DFT results

A surface Zn atom (bonded to 4 O; 1.3 Å below the adsorbate-free surface's top heavy atom; one of 3 alike) beside reacted HCOOH (split into OH (on Zn) and CHO (on O and Zn)) on hydroxylated wz-ZnO(0001) (5.6 μ-OH nm⁻²) (coverage 0.92 per nm²) was studied in r²SCAN+rVV10 (remark: the slab has an unscreened polarization field; other products may be lower), where its shortest bond length Zn-O equals 1.94 Å and its longest bond length Zn-O equals 2.06 Å.